Simulation summary

crystal & symmetry & case & theory & result \\
\hline
β-molybdenum disilicide & - & neutral vacancy on the Mo sublattice (V$_{\mathrm{Mo}}$), supercell of 27 atoms, under silicon-rich conditions & PET-MAD-S 1.6 (machine-learned potential) & ΔE$_f$ 1.63 eV \\
Sn2Sb2Se5 & Cm & (010) surface, 11.8 Å film & PBE & ionization potential (IP) 4.72 eV \\